First-principles data

We ran r2SCAN+rVV10 on gray As (R-3m) and found that its unscreened free-electron (Drude) plasma energy is 2.63 eV, its minimum unscreened ħω_p over polarizations is 2.45 eV, its opaque-surface solar absorptance α_sol is 47 %, its fraction of daylight transmitted by a 10-nm-thick film is 18 %, its width of the hyperbolic frequency range is 0.00 eV and its mean imaginary dielectric constant ε₂ due to interband transitions at wavelengths of 800 to 2500 nm is 29.
We ran r2SCAN on Ca₃AuIn₂ (P4/mmm, tetragonal) and found that its unscreened free-electron (Drude) plasma energy is 5.90 eV, its minimum unscreened ħω_p over polarizations is 5.80 eV, its lowest plasmon energy ħω_pl is 10.96 eV, its negative of the ratio of the real to the imaginary part of the permittivity at 633 nm is 1.2, its opaque-surface solar absorptance α_sol is 30 % and its fraction of daylight transmitted by a 10-nm-thick film is 46 %.
We ran r2SCAN on ScPt₂Zn₂ (P2₁/m, monoclinic) and found that its unscreened free-electron (Drude) plasma energy is 4.68 eV, its minimum unscreened ħω_p over polarizations is 3.87 eV, its lowest plasmon energy ħω_pl is 12.46 eV, its negative of the ratio of the real to the imaginary part of the permittivity at 633 nm is 0.05, its opaque-surface solar absorptance α_sol is 41 % and its fraction of daylight transmitted by a 10-nm-thick film is 27 %.
When InTi₃N₂ (P6₃/mmc, hexagonal) is calculated with r2SCAN, the unscreened free-electron (Drude) plasma energy is 2.86 eV, the minimum unscreened ħω_p over polarizations is 2.75 eV, the lowest plasmon energy ħω_pl is 14.37 eV, the negative of the ratio of the real to the imaginary part of the permittivity at 633 nm is 0.22, the opaque-surface solar absorptance α_sol is 40 % and the fraction of daylight transmitted by a 10-nm-thick film is 22 %.
We ran r2SCAN on Sr2Pd3ZnGa4 (P-4m2) and found that its unscreened free-electron (Drude) plasma energy is 5.00 eV, its minimum unscreened ħω_p over polarizations is 3.72 eV, its lowest plasmon energy ħω_pl is 11.86 eV, its negative of the ratio of the real to the imaginary part of the permittivity at 633 nm is 0.85, its opaque-surface solar absorptance α_sol is 28 % and its fraction of daylight transmitted by a 10-nm-thick film is 33 %.
We ran r2SCAN on Pd9CuSb2 (P4/mmm) and found that its unscreened free-electron (Drude) plasma energy is 2.87 eV, its minimum unscreened ħω_p over polarizations is 2.66 eV, its negative of the ratio of the real to the imaginary part of the permittivity at 633 nm is 0.33, its opaque-surface solar absorptance α_sol is 34 %, its fraction of daylight transmitted by a 10-nm-thick film is 18 % and its width of the hyperbolic frequency range is 0.00 eV.
We ran r2SCAN on GdRu2Si2 (I4/mmm) and found that its unscreened free-electron (Drude) plasma energy is 4.68 eV, its minimum unscreened ħω_p over polarizations is 4.12 eV, its lowest plasmon energy ħω_pl is 18.07 eV, its opaque-surface solar absorptance α_sol is 49 %, its fraction of daylight transmitted by a 10-nm-thick film is 28 % and its width of the hyperbolic frequency range is 0.00 eV.
When CaTi2Ir3 (P4/mmm) is calculated with r2SCAN, the unscreened free-electron (Drude) plasma energy is 3.83 eV, the minimum unscreened ħω_p over polarizations is 3.28 eV, the lowest plasmon energy ħω_pl is 11.92 eV, the opaque-surface solar absorptance α_sol is 45 %, the fraction of daylight transmitted by a 10-nm-thick film is 21 % and the width of the hyperbolic frequency range is 0.00 eV.
When La2AgAu3 (Imm2) is calculated with r2SCAN, the unscreened free-electron (Drude) plasma energy is 3.63 eV, the minimum unscreened ħω_p over polarizations is 3.33 eV, the lowest plasmon energy ħω_pl is 10.34 eV, the negative of the ratio of the real to the imaginary part of the permittivity at 633 nm is 0.28, the opaque-surface solar absorptance α_sol is 41 % and the fraction of daylight transmitted by a 10-nm-thick film is 36 %.
We ran r2SCAN on VIr2Pd (Ama2) and found that its unscreened free-electron (Drude) plasma energy is 3.77 eV, its minimum unscreened ħω_p over polarizations is 3.08 eV, its opaque-surface solar absorptance α_sol is 33 %, its fraction of daylight transmitted by a 10-nm-thick film is 7 %, its width of the hyperbolic frequency range is 0.00 eV and its mean imaginary dielectric constant ε₂ due to interband transitions at wavelengths of 800 to 2500 nm is 58.
We ran r2SCAN on SmCoGe2 (Cmcm) and found that its unscreened free-electron (Drude) plasma energy is 4.51 eV, its minimum unscreened ħω_p over polarizations is 2.73 eV, its lowest plasmon energy ħω_pl is 16.36 eV, its opaque-surface solar absorptance α_sol is 48 %, its fraction of daylight transmitted by a 10-nm-thick film is 36 % and its width of the hyperbolic frequency range is 0.00 eV.
When Fe₂AlB₂ MAB phase is calculated with r2SCAN, the unscreened free-electron (Drude) plasma energy is 3.51 eV, the minimum unscreened ħω_p over polarizations is 2.56 eV, the lowest plasmon energy ħω_pl is 23.63 eV, the opaque-surface solar absorptance α_sol is 54 %, the fraction of daylight transmitted by a 10-nm-thick film is 26 % and the width of the hyperbolic frequency range is 0.00 eV.
We ran r2SCAN on Gd₂Ir₂Be (Immm, orthorhombic) and found that its unscreened free-electron (Drude) plasma energy is 4.24 eV, its minimum unscreened ħω_p over polarizations is 3.22 eV, its lowest plasmon energy ħω_pl is 13.38 eV, its opaque-surface solar absorptance α_sol is 47 %, its fraction of daylight transmitted by a 10-nm-thick film is 30 % and its width of the hyperbolic frequency range is 0.00 eV.
We ran r2SCAN on HfZr₂Co₂ (P4/mbm, tetragonal) and found that its unscreened free-electron (Drude) plasma energy is 2.70 eV, its minimum unscreened ħω_p over polarizations is 2.11 eV, its lowest plasmon energy ħω_pl is 17.19 eV, its negative of the ratio of the real to the imaginary part of the permittivity at 633 nm is 0.07, its opaque-surface solar absorptance α_sol is 38 % and its fraction of daylight transmitted by a 10-nm-thick film is 19 %.
We ran r2SCAN+rVV10 on La₃GaN (Imma, orthorhombic) and found that its unscreened free-electron (Drude) plasma energy is 3.28 eV, its lowest plasmon energy ħω_pl is 11.34 eV, its negative of the ratio of the real to the imaginary part of the permittivity at 633 nm is 0.22, its opaque-surface solar absorptance α_sol is 45 %, its fraction of daylight transmitted by a 10-nm-thick film is 29 % and its width of the hyperbolic frequency range is 0.00 eV.
When BaMg₉In₂ (I4₁/amd, tetragonal) is calculated with r2SCAN, the unscreened free-electron (Drude) plasma energy is 3.04 eV, the minimum unscreened ħω_p over polarizations is 2.62 eV, the lowest plasmon energy ħω_pl is 10.44 eV, the negative of the ratio of the real to the imaginary part of the permittivity at 633 nm is 0.78, the opaque-surface solar absorptance α_sol is 26 % and the fraction of daylight transmitted by a 10-nm-thick film is 17 %.
We ran r2SCAN on Cu₃Ag₄ (I4/mmm, tetragonal) and found that its unscreened free-electron (Drude) plasma energy is 8.57 eV, its minimum unscreened ħω_p over polarizations is 8.06 eV, its negative of the ratio of the real to the imaginary part of the permittivity at 633 nm is 4.5, its opaque-surface solar absorptance α_sol is 15 %, its fraction of daylight transmitted by a 10-nm-thick film is 52 % and its width of the hyperbolic frequency range is 0.00 eV.
When La₅Ir₂Ge (I4/mcm, tetragonal) is calculated with r2SCAN, the unscreened free-electron (Drude) plasma energy is 2.44 eV, the minimum unscreened ħω_p over polarizations is 1.89 eV, the lowest plasmon energy ħω_pl is 11.43 eV, the opaque-surface solar absorptance α_sol is 42 %, the fraction of daylight transmitted by a 10-nm-thick film is 23 % and the width of the hyperbolic frequency range is 0.00 eV.
When ScAl₂Ge₂ (P3̄m1, trigonal) is calculated with r2SCAN, the unscreened free-electron (Drude) plasma energy is 4.46 eV, the minimum unscreened ħω_p over polarizations is 1.50 eV, the lowest plasmon energy ħω_pl is 15.84 eV, the opaque-surface solar absorptance α_sol is 47 %, the fraction of daylight transmitted by a 10-nm-thick film is 24 % and the width of the hyperbolic frequency range is 0.42 eV.
When V6CS2 (C2/m) is calculated with r2SCAN, the unscreened free-electron (Drude) plasma energy is 3.25 eV, the minimum unscreened ħω_p over polarizations is 2.77 eV, the lowest plasmon energy ħω_pl is 22.99 eV, the negative of the ratio of the real to the imaginary part of the permittivity at 633 nm is 0.07, the opaque-surface solar absorptance α_sol is 38 % and the fraction of daylight transmitted by a 10-nm-thick film is 18 %.
When ZrMoAl (Amm2, orthorhombic) is calculated with r2SCAN, the unscreened free-electron (Drude) plasma energy is 2.35 eV, the minimum unscreened ħω_p over polarizations is 2.18 eV, the lowest plasmon energy ħω_pl is 18.36 eV, the negative of the ratio of the real to the imaginary part of the permittivity at 633 nm is 0.14, the opaque-surface solar absorptance α_sol is 38 % and the fraction of daylight transmitted by a 10-nm-thick film is 19 %.
When MAX-phase Hf₂SnN is calculated with r2SCAN, the unscreened free-electron (Drude) plasma energy is 5.70 eV, the minimum unscreened ħω_p over polarizations is 3.79 eV, the lowest plasmon energy ħω_pl is 16.58 eV, the opaque-surface solar absorptance α_sol is 38 %, the fraction of daylight transmitted by a 10-nm-thick film is 21 % and the width of the hyperbolic frequency range is 0.00 eV.
We ran r2SCAN on Ti₂Ta₂Zn (Fmmm, orthorhombic) and found that its unscreened free-electron (Drude) plasma energy is 4.59 eV, its minimum unscreened ħω_p over polarizations is 2.88 eV, its lowest plasmon energy ħω_pl is 17.75 eV, its negative of the ratio of the real to the imaginary part of the permittivity at 633 nm is 0.13, its opaque-surface solar absorptance α_sol is 37 % and its fraction of daylight transmitted by a 10-nm-thick film is 28 %.
When WPd₁₂ (Im3̄, cubic) is calculated with r2SCAN, the unscreened free-electron (Drude) plasma energy is 2.33 eV, the lowest plasmon energy ħω_pl is 9.47 eV, the negative of the ratio of the real to the imaginary part of the permittivity at 633 nm is 0.07, the opaque-surface solar absorptance α_sol is 37 %, the fraction of daylight transmitted by a 10-nm-thick film is 17 % and the mean imaginary dielectric constant ε₂ due to interband transitions at wavelengths of 800 to 2500 nm is 51.
We ran r2SCAN on BaSrPd2 (Amm2) and found that its unscreened free-electron (Drude) plasma energy is 1.59 eV, its minimum unscreened ħω_p over polarizations is 1.16 eV, its lowest plasmon energy ħω_pl is 6.09 eV, its opaque-surface solar absorptance α_sol is 52 %, its fraction of daylight transmitted by a 10-nm-thick film is 38 % and its width of the hyperbolic frequency range is 0.00 eV.
We ran r2SCAN+rVV10 on In2Nb3S6 (R32) and found that its unscreened free-electron (Drude) plasma energy is 2.13 eV, its minimum unscreened ħω_p over polarizations is 0.58 eV, its lowest plasmon energy ħω_pl is 19.53 eV, its opaque-surface solar absorptance α_sol is 64 %, its fraction of daylight transmitted by a 10-nm-thick film is 41 % and its width of the hyperbolic frequency range is 0.22 eV.
When Ba₂Ag₆ZnGa (R3̄m, rhombohedral) is calculated with r2SCAN, the unscreened free-electron (Drude) plasma energy is 3.47 eV, the minimum unscreened ħω_p over polarizations is 3.26 eV, the lowest plasmon energy ħω_pl is 8.84 eV, the negative of the ratio of the real to the imaginary part of the permittivity at 633 nm is 0.72, the opaque-surface solar absorptance α_sol is 36 % and the fraction of daylight transmitted by a 10-nm-thick film is 37 %.
When HfTiInC (P-6m2) is calculated with r2SCAN, the unscreened free-electron (Drude) plasma energy is 3.85 eV, the minimum unscreened ħω_p over polarizations is 1.85 eV, the lowest plasmon energy ħω_pl is 14.79 eV, the opaque-surface solar absorptance α_sol is 48 %, the fraction of daylight transmitted by a 10-nm-thick film is 25 % and the width of the hyperbolic frequency range is 0.00 eV.
We ran r2SCAN on IrCuZn (C2/m, monoclinic) and found that its unscreened free-electron (Drude) plasma energy is 4.04 eV, its minimum unscreened ħω_p over polarizations is 3.48 eV, its lowest plasmon energy ħω_pl is 16.06 eV, its opaque-surface solar absorptance α_sol is 38 %, its fraction of daylight transmitted by a 10-nm-thick film is 20 % and its width of the hyperbolic frequency range is 0.00 eV.
We ran r2SCAN on Ti3FeCu2Al3 (P-62m) and found that its unscreened free-electron (Drude) plasma energy is 2.77 eV, its minimum unscreened ħω_p over polarizations is 2.46 eV, its lowest plasmon energy ħω_pl is 16.11 eV, its negative of the ratio of the real to the imaginary part of the permittivity at 633 nm is 0.12, its opaque-surface solar absorptance α_sol is 43 % and its fraction of daylight transmitted by a 10-nm-thick film is 22 %.
We ran r2SCAN on BaSrAgSn (F4̄3m, cubic) and found that its unscreened free-electron (Drude) plasma energy is 3.38 eV, its lowest plasmon energy ħω_pl is 10.00 eV, its opaque-surface solar absorptance α_sol is 52 %, its fraction of daylight transmitted by a 10-nm-thick film is 28 % and its mean imaginary dielectric constant ε₂ due to interband transitions at wavelengths of 800 to 2500 nm is 10.
We ran r2SCAN on TiPdPt₄ (Cmmm, orthorhombic) and found that its unscreened free-electron (Drude) plasma energy is 4.74 eV, its minimum unscreened ħω_p over polarizations is 3.61 eV, its opaque-surface solar absorptance α_sol is 34 %, its fraction of daylight transmitted by a 10-nm-thick film is 10 %, its width of the hyperbolic frequency range is 0.00 eV and its mean imaginary dielectric constant ε₂ due to interband transitions at wavelengths of 800 to 2500 nm is 47.